Q: What does PBE0-D3(BJ)/SMD//B3LYP-D4 with 12 explicit outer waters give for the dissociation of aqueous [Al(HO₂)(H₂O)₅]²⁺ into [Al(HO₂)(OH)(H₂O)₄]⁺ and H⁺ (ligand, in any protonation state: peroxide) (remark: the same calculation in ωB97M-V/SMD missed its lab check; the method's mean absolute error on like measurements is 2.2 log units)?
A: The pKa at 25 °C is 5.1.

Q: What does ωB97M-V/SMD//B3LYP-D4 with no outer waters and a literature proton hydration energy give for the ionization equilibrium [NbOF₂(OH)₂(H₂O)]⁻ ⇌ H⁺ + [NbOF₂(OH)₃]²⁻ in water (remark: this method missed its lab check; the method's mean absolute error on like measurements is 4.1 log units)?
A: The pKa at 25 °C is 11.1 and the standard Gibbs energy of reaction at 25 °C is 63.1 kJ/mol.